Simulation summary

crystal & space group & functional & remark & enthalpy of mixing ΔH_mix from the P42/mmc end members ZrH and ZrF [meV per atom] \\
\hline
Zr2HF & P-4m2 & SevenNet-0 (machine-learned potential) & doubtful: the cell and its end members may not have kept one structure & 10.27 \\
Zr4H3F & I-42m & r2SCAN & doubtful: the cell and its end members may not have kept one structure & -13.24 \\